First-principles data

* glassy In2O3, O atom (bonded to 4 In; 3.44 Å from the defect) at interstitial H (charge -1; as a hydroxyl; nearest metals In at 2.6 Å, In at 2.7 Å, In at 2.8 Å, In at 2.8 Å and In at 2.9 Å): HSE06 on r2SCAN geometries (remark: such values missed their lab check; a learned potential made the glass; metals trap two of the electrons, and in HSE06 such forms are almost never as stable as charge +1; includes a lasting rearrangement of the glass) quadrupole coupling C_Q of ¹⁷O -3.61 MHz
* SiH3CH3* → SiH2CH3* + H* on Br-precovered, Si-terminated TaSi2(10-12) (7.9 Br/nm²), 1.53 nm² surface supercell: rev-vdW-DF2 (remark: this method missed its lab check on clean surfaces' barriers; the layer has a lower arrangement that the search missed; the surface itself rearranges; the layer rearranges into a higher form than its reference, and a lower one may exist; may include a further rebuilding of the surface; only an estimate, as no saddle converged) energy of the transition state relative to the gas-phase reactant 0.99 eV, energy of the transition state less that on the clean surface, both relative to the gas 1.76 eV
* CaMgSi2O6 with an amorphous structure, reaction Ca-O + H2 → Ca-H + H-O of one molecule with one Ca-O bond, at one 2.24 Å bond picked for a low transition state, with the attacked Ca bonded to 5 O, and the leaving O to 1 Si, 1 Mg and 1 Ca at angles of 99° and 107° to the bond, with the molecule beside it, before it reacts: r2SCAN+rVV10 (remark: a learned potential made the glass; other bonds change too) distance from the attacked Ca to the leaving O 2.27 Å, distance from the attacked Ca to the molecule's attacking H 5.88 Å, distance from the molecule's attacking H to the transferred H 0.76 Å, distance from the leaving O to the transferred H 3.69 Å
* gaseous HfOI, name: iodooxohafnium: binary-encounter-Bethe (BEB) theory on G0W0 levels//ωB97X-D3(BJ) (remark: not checked against measurements) total electron-impact ionization cross section at 50 eV 12.0 Å², total electron-impact ionization cross section at 70 eV 12.1 Å², total electron-impact ionization cross section at 100 eV 11.4 Å², total electron-impact ionization cross section at 200 eV 8.68 Å², total electron-impact ionization cross section at 500 eV 4.97 Å², total electron-impact ionization cross section at 1000 eV 2.99 Å²
* wurtzite AlN [P63mc], Ca on Al's site, charge 0, spin 1/2, about Cs symmetry, nucleus: Ca with 5 N at 2.18 to 2.91 Å, part of the defect, 2.22 Å from the atom with the most spin: r2SCAN on HSE06 geometries (remark: the isotropic part lacks core polarization) isotropic ⁴³Ca hyperfine coupling a -4.02 MHz, axial ⁴³Ca hyperfine coupling b (A∥ = a + 2b) -8.49 MHz
* amorphous SiO2 capped with amorphous Al2O3, Al atom (bonded to 3 O at 1.74 to 1.82 Å and 2 Al at 2.54 to 2.84 Å; 1.5 Å from the defect's centre; 4.3 Å into the amorphous Al2O3 from the interface) at an O vacancy (charge 0; 3.7 Å into the amorphous Al2O3 from the interface) in a stack: r2SCAN ΔSCF on HSE06 geometries (remark: atoms' shifts narrowly missed their lab check; one small model of the interface; the frozen core made Al's shifts 12% off in test molecules) core-level Al 2p binding-energy shift (relative to the same atom without the defect) -0.66 eV
* IrSi (iridium monosilicide) [No. 62], Ti diffusion via vacancies, Ir-substitutional, in a pair with V_Ir, axes chosen so that c > a > b: RPBE on r2SCAN geometries (remark: not checked against measurements; an upper bound; activation energies built on it missed their lab check) migration barrier (along [010]) 2.95 eV, upper bound on the migration barrier (within the (001) plane) 3.15 eV, upper bound on the migration barrier (in all three dimensions) 3.41 eV, top of the highest hop in which the guest moves (above the lowest guest-vacancy pair) 2.63 eV
* amorphous In-Ga-Zn oxide (In:Ga:Zn = 2:1:3), O atom (bonded to 1 In, 1 Ga and 1 Zn; 3.60 Å from the defect) at interstitial H (charge -1; as a hydroxyl; nearest metals Zn at 2.3 Å, Zn at 2.4 Å, Zn at 2.5 Å, Zn at 2.6 Å and In at 2.8 Å): HSE06 on r2SCAN geometries (remark: such values missed their lab check; a learned potential made the glass; metals trap two of the electrons, and in HSE06 such forms are almost never as stable as charge +1; includes a lasting rearrangement of the glass) quadrupole coupling C_Q of ¹⁷O -4.25 MHz
* vacant Ga site near the interface of Al2O3 on a GaAs(001) substrate with Ga termination, 6.1 Å from interface 1 toward the GaAs bulk, top cation-terminated (001) GaAs/Al2O3 boundary, bonds to 4 As: DFT-HSE06 (remark: one site in one model) net spin moment (charge state -3) 0.00 μB, shortest distance across the vacancy, As-As (charge state -3) 3.58 Å
* a-InZnO (In:Zn = 1:3), Zn atom (bonded to 4 O; 3.96 Å from the defect) at interstitial H (charge +1; as a hydroxyl; nearest metals Zn at 2.4 Å, Zn at 2.5 Å, Zn at 2.7 Å, In at 2.8 Å and Zn at 3.0 Å): DFT-r2SCAN (remark: such values missed their lab check; a learned potential made the glass) quadrupole coupling C_Q of ⁶⁷Zn 17.6 MHz, field-gradient asymmetry η 0.51
* In-Ga-Zn oxide (amorphous, 4:1:1 metal atomic ratio), In atom (neighbours O at 2.10, 2.12, 2.15 and 2.23 Å; H at 1.84 Å; nearest metal In at 3.17 Å; 1.84 Å from the defect) at an O vacancy holding two H (charge 0; as two H on metals; the missing O was bonded to 3 In and 1 Zn; nearest metals In at 2.2 Å, Zn at 2.2 Å, In at 2.3 Å, In at 2.5 Å and Ga at 3.2 Å): LAK ΔSCF on r2SCAN geometries (remark: not checked against measurements; a learned potential made the glass) core-level In 3d binding-energy shift (relative to its element's mean in the defect-free film) 0.15 eV
* Ir(100): C2H6* → 2 CH3*: r2SCAN+rVV10//rev-vdW-DF2 (remark: the same calculation in rev-vdW-DF2 missed its lab check; only an estimate, as no saddle converged) activation barrier from the adsorbed reactant 1.39 eV, energy of the transition state relative to the gas-phase reactant 0.99 eV